First-principles data

At the rev-vdW-DF2 level, Sn on one top-plane Si site of the Si-terminated hexagonal MoSi$_2$(10$\bar{1}$1) surface shows a z(Sn) − z(top atoms of clean surface) of 0.48 angstrom, a shift of Sn from its lattice site of 0.49 angstrom, a d$_{min}$(Sn–Si) of 2.70 angstrom, a d$_{min}$(Sn–Mo) of 2.95 angstrom, a Bader charge on Sn of 0.23 e and a largest host-lattice atomic displacement u$_{max}$ of 0.16 angstrom. According to rev-vdW-DF2, tin replacing one ruthenium atom in the topmost atomic plane of the aluminum/ruthenium-terminated (110) surface of RuAl has a z(Sn) − z(top atoms of clean surface) of 0.69 angstrom, a shift of Sn from its lattice site of 0.71 angstrom, a d$_{min}$(Sn–Al) of 2.82 angstrom, a d$_{min}$(Sn–Ru) of 2.93 angstrom, a Bader charge on Sn of -0.28 e and a largest host-lattice atomic displacement u$_{max}$ of 0.19 angstrom. According to rev-vdW-DF2, Sn substituting for one Si atom at a depth of 3.3 Å in Ni/Si-terminated NiSi(010) (axis convention b < a < c) has a z(Sn) − z(top atoms of clean surface) of -3.21 angstrom, a shift of Sn from its lattice site of 0.14 angstrom, a d$_{min}$(Sn–Ni) of 2.46 angstrom, a d$_{min}$(Sn–Si) of 2.82 angstrom, a Bader charge on Sn of 0.55 e and a largest host-lattice atomic displacement u$_{max}$ of 0.30 angstrom. At the rev-vdW-DF2 level, Sn_Ti defect at a depth of 4.2 Å in Si-terminated C49-TiSi$_2$(021) (lattice constants in the order a < c < b) (remark: the real surface would probably be partly covered by its own adatoms) shows a z(Sn) − z(top atoms of clean surface) of -3.88 angstrom, a shift of Sn from its lattice site of 0.33 angstrom, a d$_{min}$(Sn–Si) of 2.62 angstrom, a d$_{min}$(Sn–Ti) of 3.12 angstrom, a Bader charge on Sn of 0.38 e and a largest host-lattice atomic displacement u$_{max}$ of 0.27 angstrom. According to rev-vdW-DF2, Ru(10$\bar{1}$1) with one top-layer Ru atom replaced by Sn has a z(Sn) − z(top atoms of clean surface) of 0.49 angstrom, a shift of Sn from its lattice site of 0.51 angstrom, a d$_{min}$(Sn–Ru) of 2.73 angstrom, a Bader charge on Sn of 0.35 e and a largest host-lattice atomic displacement u$_{max}$ of 0.09 angstrom.